crystal; functional; remark; result
SnS/Bi2Te3 van der Waals heterostructure; r2SCAN+rVV10 with HSE06 band edges; unreliable, as it has next to no gap; CBM of SnS relative to Bi2Te3 1.92 eV
orthorhombic V6Si5(010) contact to rhombohedral RhF3(10-14); r2SCAN+rVV10 with HSE06 band edges; this method failed a lab check: a barrier's change between two metals on one substrate; "Φ_Bn 1.79 eV; Φ_Bp 1.41 eV"
Ti0.9La0.1O1.95 gate dielectric on GaN; DFT-r2SCAN; a learned potential made the glass; "insulator mass density ρ 3.78 g/cm³; insulator ε_∞ 4.61"
Fm-3m Al(111) on I-43d Th3P4(110), fit 3; r2SCAN+rVV10; -; "minimum distance across the interface d_min 2.38 Å; interfacial dipole shift 0.0190 eV"